Computed values

interstitial O2 molecule in 1:4:1 amorphous In-Ga-Zn oxide (ratio In:Ga:Zn), void-adjacent site where it sits as triplet O2 in charge state 0, neither O bonded to a metal / r²SCAN (remark: a learned potential made the glass; not checked against measurements, and a related check on crystals missed; one site in one model) / (0/-2) thermodynamic transition level below the conduction band edge 0.28 eV / (0/-1) thermodynamic transition level below the conduction band edge -0.13 eV / (-1/-2) thermodynamic transition level below the conduction band edge 0.69 eV